Crystal	Space group	System	Theory	Result
Ti	P6/mmm	(11-20) surface, 6.8 Å film	PBEsol	N(E) within ~0.2 eV of EF 1.875 states/eV per atom
Ta₃VO₁₀	#6	N replacing O (N(O)) (site 10 of 10), dopant: N, 2.5%	PBEsol	total magnetic moment per cell 1 Bohr magnetons; largest atomic spin magnetic moment 0.554 Bohr magnetons